CH2CHI adsorbed on Ir(111) by detailed balance with unit sticking on optB88-vdW//rev-vdW-DF2 (remark: the same calculation in rev-vdW-DF2 missed its lab check on binding energies; some starts fell apart, so it may be short-lived) → log10 of the rate constant for desorption in s⁻¹ at 200 °C -0.7, log10 of the rate constant for desorption in s⁻¹ at 300 °C 2.5, log10 of the rate constant for desorption in s⁻¹ at 400 °C 4.7
MoB in I41/amd, r2SCAN structure by DFT (r2SCAN) → areal ballistic conductance for transport normal to the (001) plane 0.586 ×10¹⁵ S/m², areal ballistic conductance for transport normal to the (100) plane 0.782 ×10¹⁵ S/m², areal ballistic conductance for transport normal to the (110) plane 0.762 ×10¹⁵ S/m², areal ballistic conductance for transport normal to the (101) plane 0.778 ×10¹⁵ S/m², areal ballistic conductance for transport normal to the (111) plane 0.759 ×10¹⁵ S/m²
the aqueous cleavage of the Si-O bond of Si(NH2)(OH)2-OSiH3 (a cluster model of silicon oxynitride) by HF with H3O⁺, 3 further explicit waters, etchant at 1 mol/L, its parts already together, an alternative to the lowest path found, associative path by ωB97M-V/SMD//B3LYP-D4 (remark: this method missed its lab check) → Gibbs free energy barrier at 25 °C (largest rise from the reactants or any preceding minimum) 53.5 kJ/mol
alpha-alumina, Mn atom occupying an Al lattice site (Mn_Al), charge -1, 5 unpaired electrons by DFT (r2SCAN) → off-centre shift of manganese relative to the lattice site 0.19 Å
RuTi in Pm-3m, no. 221, V_Ru migration, self-diffusion by DFT (r2SCAN) → relaxation volume Ω_rel of the lowest-energy state -3.6 Å³, relaxation volume at the saddle point 1.5 Å³
gaseous CuF(vtms), name: fluoro(vinyltrimethylsilane)copper by ωB97M-V//ωB97X-D3(BJ) → weight of C-centered 2p orbitals in the relaxed anion's excess-electron orbital 70 %, weight of Cu-centered 3d orbitals in the relaxed anion's excess-electron orbital 10 %, weight of Cu-centered 4s orbitals in the relaxed anion's excess-electron orbital 6 %, portion of the geometry-optimised anion's extra-electron orbital falling outside the shells occupied in the free atoms 6 %, r_rms of the extra electron's orbital in the relaxed anion 2.0 Å
oxidation by aqueous peracetic acid (PAA) of the Ge–Ge bond in germanium modeled as a GeH(GeH₃)(OH)–GeH₃ cluster, 3 further explicit waters, etchant at 1 mol/L, multistep oxidation by ωB97M-V/SMD//B3LYP-D4 (remark: this method missed its lab check; probably too high, as this functional overestimates saddles with a long O-O bond; ωB97M-V's barriers for Ge and SiGe are far above those from measured etch rates) → Gibbs free energy barrier at 25 °C (largest rise from the reactants or any preceding minimum) 106.2 kJ/mol, log10 of the Eyring rate constant per bond (s⁻¹) at 25 °C and 1 M etchant -5.8, log10 k_Eyring (second order, per bond, k in L mol⁻¹ s⁻¹, dilute limit, 25 °C) -5.8
hydroxylated monoclinic ZrO2(-111), with 4.5 bridging OH per nm², O atom (in HO2; bonded to O, and to 2 Zr of the surface; accepting an H bond from O) of reacted H2O2 (split into HO2 (on Zr) and H (on O)), coverage 0.75 per nm² by HSE06 ΔSCF on r2SCAN+rVV10 geometries (remark: its lab check passed, but had no case like this; other products may be lower; less sure, as electrons probably drifted into a level that the hole pulls down) → O 1s BE (vs. E_vac of the adsorbate-free surface, one-point calibration to experiment) 537.02 eV, O 1s relative binding energy (substrate line set to zero) 2.38 eV
3C-silicon carbide in F-43m, no. 216, interstitial As atom (Asᵢ), charge +1, 2 unpaired electrons, no free-carrier scattering, 1e20 defects/cm³ by r2SCAN + T-matrix and Boltzmann transport (remark: this method missed its lab check on dopants that give free carriers; the defect's scattering is probably a little low; leaves out scattering by the defect's spin or reorientation) → mean defect scattering rate of 2 THz phonons 1.6 ns⁻¹, mean defect scattering rate of 3 THz phonons 13 ns⁻¹, mean defect scattering rate of 4 THz phonons 120 ns⁻¹, mean defect scattering rate of 6 THz phonons 410 ns⁻¹, mean defect scattering rate of 8 THz phonons 230 ns⁻¹, mean defect scattering rate of 12 THz phonons 150 ns⁻¹
amorphous InGaZnO4 (cooled at 270 K/ps), 12 O atoms (those within 4 Å of the defect) at an O vacancy (charge +2; the missing O was bonded to 1 Ga and 2 Zn; nearest metals Zn at 2.2 Å, Zn at 2.4 Å, Ga at 2.5 Å, Ga at 2.7 Å and Ga at 2.7 Å) by DFT (r2SCAN) (remark: not checked against measurements; a learned potential made the glass; includes a lasting rearrangement of the glass; without the cell's charged background, about 0.2 eV higher per unit of positive charge) → mean O 1s binding energy shift in the initial-state approximation, relative to the same atoms without the defect 0.28 eV
TiN(111) covered by 2/3 ML O + 1/3 ML OH, both on the N sites that continue the bulk lattice, N atom (in C6H20N3Sn, which has no bond to the surface; bonded to 2 C and Sn) of reacted Sn(NMe2)4 (split into C6H20N3Sn (with H2 from the slab, with no bond to the surface) and C2H7N (with H from the slab, with no bond to the surface)), coverage 1.08 per nm² by r2SCAN ΔSCF on r2SCAN+rVV10 geometries (remark: not checked against measurements; an idealized termination; other products may be lower) → initial-state contribution to the N 1s core-level shift relative to N bonded to 2 C and Sn in gas-phase Sn(NMe2)4, after adding the work function of the adsorbate-free surface -0.53 eV
clean monoclinic HfO₂(-111) surface, etch step ClF3(g) → ClF (on 1 O) + 2 F (each on 1 Hf) (ClF3 breaking its Cl-F bond), 1.31 nm² cell by RPBE//r2SCAN+rVV10 (remark: not checked against measurements) → adsorption energy of the reactant in the initial state, negative when bound -0.28 eV, reaction energy from the separated reactants to the product -2.47 eV
hexagonal PtPb by PBEsol + Boltzmann transport (remark: the same calculation in r2SCAN missed its lab check) → electron mean free path λ along a at 295 K, from the ρλ product and the phonon-limited resistivity 6.53 nm, electron mean free path in the c direction at 295 K, as the ρλ product over the electron-phonon resistivity 5.46 nm, λ_e along a (current-weighted, T = 295 K) 7.40 nm, electron mean free path along [001], weighted by contribution to the current, at 295 K 6.88 nm
LaF3(0001), reaction LaCl* + F* + HCl(g) → LaCl2* + HF(g) at a top La atom (originally bonded to 9 F), 1.33 nm² cell by rev-vdW-DF2//r2SCAN+rVV10 (remark: not checked against measurements) → ΔE_uptake of the ligand -0.08 eV
CoSi₂(111) (bare, Si-Co-Si termination), surface Co atom (bonded to 7 Si, and to As of the adsorbate; 0.4 Å below the adsorbate-free surface's top heavy atom) beside intact adsorbed AsH3, coverage 0.91 per nm² by RPBE ΔSCF on r2SCAN+rVV10 geometries (remark: its lab check passed, but had no case like this; its calibration, in a metal, may not carry over) → binding energy E_b of the cobalt 2p3/2 level with respect to the Fermi energy after calibration to one experimental line 778.52 eV
all-amorphous SiO₂-on-InGaZnO₄ stack, mean line of the regular In atoms inside the amorphous InGaZnO4 in a stack by PBEsol on HSE06 geometries (remark: one small model of the interface) → standard deviation of the site-resolved initial-state In 3d XPS shifts 0.14 eV
I loss from SiBrI₂* to give SiBrI* and I* on Si-terminated C49-TiSi₂(021) (a axis shortest, b axis longest) by optB88-vdW//rev-vdW-DF2 (remark: the same calculation in rev-vdW-DF2 missed its lab check; the surface itself rearranges; an adsorbate has partly split; further bonds break past the saddle) → reaction barrier measured from the adsorbed reactant 0.08 eV
gaseous SBr, name: sulfur monobromide by binary-encounter-Bethe (BEB) theory on Hartree-Fock orbitals with an ωB97M-V threshold (remark: not checked against measurements) → electron-impact ionisation rate coefficient for Maxwellian electrons at kT = 2 eV 2.5e-16 m³/s, electron-impact ionisation rate coefficient for Maxwellian electrons at kT = 3 eV 2e-15 m³/s, electron-impact ionisation rate coefficient for Maxwellian electrons at kT = 5 eV 1.2e-14 m³/s, electron-impact ionisation rate coefficient for Maxwellian electrons at kT = 10 eV 5.8e-14 m³/s
amorphous TiO₂ with 4.1 OH/nm², reaction MoCl5 → MoCl4* + Cl* at a full inhibitor layer of 3-hexyne (bound by hexyne + H* → C6H11*; 2.7 per nm²), 1.46 nm² cell, gas at 10 Pa by transition-state theory on HSE06-D3(BJ)//r2SCAN+rVV10 (remark: not checked against measurements; from a constrained structure, not a true saddle; its electronic state is in doubt; one patch of a glass that a learned potential made; the product can fall back, so it assumes a further step that takes 1 s; with estimated vibrations) → log10 of the site-normalized net reaction rate in s⁻¹ at 250 °C, with competing channels neglected -5.7, log10 of the site-normalized net reaction rate in s⁻¹ at 400 °C, with competing channels neglected -7.6, log10 of the site-normalized net reaction rate in s⁻¹ at 550 °C, with competing channels neglected -8.8
Ca,O-codoped wurtzite AlN with 2.08% of the cation sites occupied by Ca and 2.08% of the anion sites by O, stress-free, one quasi-random Al47CaN47O cell, single domain by DFT (LDA) (remark: the same calculation in r2SCAN+rVV10 missed its lab check) → d33 6.5 pm/V, d31 -2.7 pm/V, d15 -3.3 pm/V, d33,f (clamped film, along c) 4.79 pm/V
Mo(110) (clean surface), surface Mo atom (bonded to H and 10 Mo, and to C and Ga of the adsorbate; 0.2 Å above the adsorbate-free surface's top heavy atom) beside reacted GaEt3 (split into C4H10Ga (on Mo) and C2H5 (on Mo)), coverage 0.89 per nm² by r2SCAN ΔSCF on r2SCAN+rVV10 geometries (remark: its lab check passed, but had no case like this; other products may be lower) → binding energy E_b of the molybdenum 3d5/2 level with respect to the Fermi energy after calibration to one experimental line 228.00 eV, Mo 3d5/2 relative binding energy (substrate line set to zero) 0.10 eV, initial-state Mo 3d5/2 chemical shift referenced to the substrate signal 0.22 eV, core-hole screening contribution to the Mo 3d5/2 BE shift relative to the substrate signal -0.12 eV
bare W(110) slab, reaction Ru(EtCp)2 → C14H17Ru* + H* (by C-H scission; Ru(EtCp)2 = bis(ethylcyclopentadienyl)ruthenium) at a full inhibitor layer of trimethoxy(propyl)silane (bound by Si(nPr)(OMe)3 → SiC5H13O2* + CH2O* + ½ H2; 2.0 per nm²), 1.48 nm² cell by r2SCAN+rVV10 (remark: the inhibitors move aside, over an unknown barrier) → Bader charge on the reacting W atom in the transition state 0.28 e, Bader charge on the reacting C atom in the transition state -0.25 e, Bader charge on the reacting H atom in the transition state -0.16 e
reactant complex of the gas-phase protolysis Si(CH3)3(N(CH3)2) + HCOOH → Si(CH3)3(OCHO) + HN(CH3)2, singlet by r2SCAN-D4//ωB97X-D3(BJ) (remark: not checked against measurements) → ΔH_298 with respect to the isolated reactants -53.9 kJ/mol
H-containing amorphous SiOCN (11 at.% H, simulated as Si₄₀O₄₀N₁₈C₁₀H₁₄), one HF molecule, at one cell's bottleneck, centred 2.74 Å from the nearest atom of the undisturbed glass, closest contact H to O 2.33 Å by transition-state theory on r2SCAN+rVV10 (remark: not checked against measurements; the glass is a bond-switching model; for the intact gas, which may also react with the glass; uncertain by an order of magnitude or more; a real film may be far more permeable) → log10 of that cell's dilute-gas permeability in mol/(m s Pa) at 200 °C -10.5, log10 of that cell's dilute-gas permeability in mol/(m s Pa) at 400 °C -11.3